Computed values

r²SCAN+rVV10 gives a loss peak (mostly the Si-O stretch of O bonded to Hf and Si; the higher in wavenumber of 2 such) in the infrared difference spectrum (after less before, reacting groups only, field normal to the surface, 20 cm-1 line width) of the step (O)2HfCl2* + H2O → (O)2HfCl(OH)* + HCl (earlier: HfCl4 binds at O-H and loses Cl as HCl, then the grafted group loses Cl as HCl to another O-H) on amorphous SiO<sub>2</sub> with 4.1 OH/nm² (1.5 nm² supercell) (remark: not checked against measurements; one small patch, and a learned potential made the glass; the product may have lower forms) an infrared intensity lost (per cell, as that of one line of the same height) of 170 km/mol.

r²SCAN+rVV10 gives a loss peak (mostly the Ge-H stretch of GeH bonded to three Ge) in the infrared difference spectrum (after less before, reacting groups only, field normal to the surface, 20 cm-1 line width) of the step Ge-H* + Hf(NEtMe)4 → Ge-NEtMe* + HfH(NEtMe)3 on H–Ge(100)(2×1) with one Ge–H bond per dimer atom (1.3 nm² supercell) (remark: not checked against measurements; the product may have lower forms) an infrared intensity lost (per cell, as that of one line of the same height) of 28 km/mol.